Computed values

LuPtIn in P-62m, r2SCAN structure by HSE06 + Boltzmann transport with a constant mean free path (remark: not checked against measurements) => transverse orbital magnetoresistance ratio averaged over three axes for field times mean free path of 100 T nm 3.0 %, transverse orbital magnetoresistance ratio averaged over three axes for field times mean free path of 1000 T nm 54 %, three-axis-averaged longitudinal orbital magnetoresistance at Bλ = 100 T·nm 0.97 %, three-axis-averaged longitudinal orbital magnetoresistance at Bλ = 1000 T·nm 17 %
clean W(110) vs. amorphous SiO2 with 4.1 OH/nm², initial uptake of (cyclopentadienyl)tris(dimethylamido)hafnium after the inhibitor 1,2,4-triazole (100 Pa; a full layer wherever it stays), precursor at 10 Pa by transition-state theory on optB88-vdW//r2SCAN+rVV10 (no better than guessing on published processes) (remark: r2SCAN+rVV10 missed its lab check on sticking probabilities; first steps on ideal surfaces, not a film's selectivity; one patch of a glass that a learned potential made; the slab has a lower form; this approach missed its lab check on selectivity; uptake on W(110) is rough) => log10 of the uptake rate ratio of W(110) to SiO2 at 250 °C -6.1
Ti(GeH3)Cl3 → TiCl3 + GeH3 (gas phase) by ωB97M-V//ωB97X-D3(BJ) (remark: not checked against measurements) => bond dissociation energy D_0 1.46 eV
CHCHC adsorbed on the Si-precovered (16.2 nm⁻²), Co/Si-terminated (100) surface of CoSi, 1.17 nm² cell by r2SCAN+rVV10//rev-vdW-DF2 (remark: the same calculation in rev-vdW-DF2 missed its lab check on clean surfaces; the surface itself rearranges; the layer rearranges into a lower form than its reference; the layer is metastable; the slab's lower magnetic state isn't used) => formation energy (reference species: CH4(g), H2(g)) 3.15 eV, adsorption energy difference from the bare surface (positive if weaker) -0.87 eV
gaseous SbO2Cl, name: chlorodioxoantimony by binary-encounter-Bethe (BEB) theory on Hartree-Fock orbitals with an ωB97M-V threshold (remark: not checked against measurements) => Maxwellian EII rate coefficient at kT_e = 2 eV 8e-17 m³/s, Maxwellian EII rate coefficient at kT_e = 3 eV 9.5e-16 m³/s, Maxwellian EII rate coefficient at kT_e = 5 eV 8.2e-15 m³/s, Maxwellian EII rate coefficient at kT_e = 10 eV 5.1e-14 m³/s
acid hydrolysis of the Si–N bond in the silicon nitride cluster model Si(OH)3-N(SiH3)2 by H3O⁺ in aqueous solution, 3 further explicit waters, etchant at 1 mol/L, associative path by ωB97M-V/C-PCM//B3LYP-D4 (remark: this method missed its lab check) => Gibbs energy change ΔG for forming the prereaction complex from the separated reactants at 25 °C 29.4 kJ/mol, relative Gibbs energy of TS1 (Si-O formation, 25 °C, separated reactants taken as zero) 56.0 kJ/mol, free energy ΔG of the reaction intermediate referenced to infinitely separated reactants (adduct, 25 °C) 49.5 kJ/mol, relative Gibbs energy of TS2 (Si-N cleavage and H transfer, 25 °C, separated reactants = 0) 53.1 kJ/mol, relative free energy of the product complex (PC) at 25 °C, with the sum of the isolated reactants set to zero -4.9 kJ/mol
amorphous Si2N2O, reaction Si-O + H2O → Si-OH + H-O of one molecule with one Si-O bond, at one 1.67 Å bond picked for a low product, with the attacked Si bonded to 2 O and 2 N, and the leaving O to 2 Si at an angle of 89° to the bond by r2SCAN+rVV10 (remark: barely checked against measurements; a learned potential made the glass; probably about 0.2 eV too low, to judge by coupled cluster on molecules; the highest of 2 saddles) => energy of the activated complex relative to the free gas and the bare glass 1.32 eV, Ea (from the molecule's lowest state next to the bond) 1.30 eV
Si-terminated MnP-type RhSi(011) with one Si atom replaced by Sb at a depth of 4.2 Å, axes b < a < c by RPBE on rescaled rev-vdW-DF2 geometries (remark: the same calculation in rev-vdW-DF2 missed its lab check on pure metals) => Sb-on-Si defect formation energy E_f (chemical potentials: gas-phase SbH3 − 3/2 H2 for Sb, elemental solid for Si) 0.39 eV
one Sn atom on a perfect, vacancy-free 1T-TiS2 ML sheet (freestanding) by HSE06+rVV10 on r2SCAN+rVV10 geometries (remark: not checked against measurements) => Eb for penetration through the sheet, from the landing site 4.23 eV
excess Co atom in non-crystalline HfO2, charge +2, Fermi level at mid-gap, mean over cells' lowest sites by PBEsol on r2SCAN geometries (remark: not checked against measurements; a learned potential made the glass) => solution energy relative to bulk Co 1.73 eV, solution energy referenced to the isolated Co atom -4.09 eV
NaCl-type yttrium monosulfide by DFT (r2SCAN) (remark: not checked against measurements) => fraction of the Fermi surface area on open sheets 94 %, closed electron pocket share of the Fermi surface area 6 %
amorphous In-Zn-O (In:Zn = 1:1) containing one interstitial O2 molecule, charge -1, as a superoxide ion, with O bonded to Zn at 2.11 Å, Zn at 2.46 Å, and O bonded to Zn at 2.15 Å, In at 2.61 Å by DFT (r2SCAN) (remark: a learned potential made the glass) => distance between the two bonded oxygen atoms 1.331 Å, highest local vibrational mode frequency of the defect (harmonic, frozen host) 1149 1/cm, mean Bader charge on those oxygen atoms -0.43 e